non-crystalline In-Zn oxide of metal composition In:Zn = 1:2, Zn atom (with a share of the trapped electrons; neighbours O at 1.98, 2.03 and 2.04 Å; nearest metal Zn at 2.35 Å; 2.24 Å from the defect) at interstitial H (charge -1; as a hydroxyl; nearest metals Zn at 2.2 Å, In at 2.5 Å, Zn at 2.5 Å, Zn at 2.6 Å and Zn at 2.7 Å) / LAK ΔSCF on r²SCAN geometries (remark: not checked against measurements; a learned potential made the glass; it may ionize in a larger cell; metals trap two of the electrons, and in HSE06 such forms are almost never as stable as charge +1; includes a lasting rearrangement of the glass; without the cell's charged background, about 0.2 eV higher per unit of positive charge) / Zn 2p core-level binding energy shift relative to the Zn average in the defect-free film: -0.29 eV
reduced-density amorphous InGaZnO4 (ρ = 5.53 g cm⁻³), Zn atom (neighbours O at 1.87 and 1.98 Å; H at 1.59 Å; nearest metal Zn at 2.64 Å; 1.59 Å from the defect) at an O vacancy holding one H (charge -1; as H on metal; the missing O was bonded to 1 Ga and 2 Zn; nearest metals Zn at 1.2 Å, Zn at 1.8 Å, Ga at 1.9 Å, Zn at 3.3 Å and Ga at 3.8 Å) / LAK ΔSCF on r²SCAN geometries (remark: not checked against measurements; a learned potential made the glass; it may ionize in a larger cell; metals trap two of the electrons, and in HSE06 such forms are almost never as stable as charge +1; without the cell's charged background, about 0.2 eV higher per unit of positive charge) / Zn 2p core-level binding energy shift relative to the Zn average in the defect-free film: 0.16 eV
non-crystalline Ga-Zn oxide of metal composition Ga:Zn = 1:1, nearest metal to an H on metal at an O vacancy holding one H (charge +1) / LAK ΔSCF on r²SCAN geometries (remark: not checked against measurements; a learned potential made the glass; without the cell's charged background, about 0.2 eV higher per unit of positive charge; some sites include a lasting rearrangement of the glass) / Zn 2p core-level shift (CLS) averaged over 10 Zn sites and referenced to the mean Zn binding energy in the defect-free film: 0.30 eV / min. ΔBE(Zn 2p) (10 Zn sites, vs. mean Zn BE of the defect-free film): -0.05 eV / Zn 2p binding energy minus its mean over Zn atoms in the defect-free film, highest of 10 sites where the atom in question is Zn: 0.65 eV
non-crystalline Ga-Zn oxide of metal composition Ga:Zn = 1:2, Zn atom (with a share of the trapped electrons; neighbours O at 1.98, 2.10 and 2.16 Å; nearest metal Zn at 2.37 Å; 3.68 Å from the defect) at interstitial H (charge -1; as a hydroxyl; nearest metals Ga at 2.3 Å, Zn at 2.4 Å, Ga at 2.6 Å, Ga at 2.7 Å and Zn at 2.8 Å) / HSE06 ΔSCF on r²SCAN geometries (remark: not checked against measurements; a learned potential made the glass; it may ionize in a larger cell; metals trap two of the electrons, and in HSE06 such forms are almost never as stable as charge +1; without the cell's charged background, about 0.2 eV higher per unit of positive charge) / Zn 2p core-level binding energy shift relative to the Zn average in the defect-free film: -0.84 eV
amorphous Ga-Zn oxide (Ga:Zn = 1:5), Zn atom (neighbours O at 1.95, 1.97, 1.99 and 2.02 Å; nearest metal Zn at 2.90 Å; 2.44 Å from the defect) at interstitial H (charge +1; as a hydroxyl; nearest metals Zn at 2.4 Å, Zn at 2.6 Å, Zn at 3.1 Å, Ga at 3.1 Å and Zn at 3.1 Å) / HSE06 ΔSCF on r²SCAN geometries (remark: not checked against measurements; a learned potential made the glass; without the cell's charged background, about 0.2 eV higher per unit of positive charge) / Zn 2p core-level binding energy shift relative to the Zn average in the defect-free film: 0.27 eV
a-In–Ga–Zn–O with cation ratio In:Ga:Zn = 2:1:3, Zn atom (neighbours O at 1.92, 1.93, 2.05 and 2.12 Å; nearest metal Ga at 2.78 Å; 3.74 Å from the defect) at an O vacancy (charge +2; the missing O was bonded to 2 Ga and 2 Zn; nearest metals Ga at 1.9 Å, Zn at 2.4 Å, Ga at 2.4 Å, Zn at 2.5 Å and Zn at 3.6 Å) / r²SCAN ΔSCF (remark: not checked against measurements; a learned potential made the glass; includes a lasting rearrangement of the glass; without the cell's charged background, about 0.2 eV higher per unit of positive charge) / Zn 2p core-level binding energy shift relative to the Zn average in the defect-free film: 0.36 eV
non-crystalline In-Zn oxide of metal composition In:Zn = 2:1, Zn atom (neighbours O at 1.92, 1.93 and 1.94 Å; nearest metal In at 2.83 Å; 2.1 Å from the defect) at an O vacancy (charge +2; the missing O was bonded to 2 In and 2 Zn; nearest metals Zn at 2.1 Å, In at 2.4 Å, Zn at 2.5 Å, In at 2.7 Å and In at 3.2 Å) / LAK ΔSCF on r²SCAN geometries (remark: not checked against measurements; a learned potential made the glass; without the cell's charged background, about 0.2 eV higher per unit of positive charge) / Zn 2p core-level binding energy shift relative to the Zn average in the defect-free film: 0.73 eV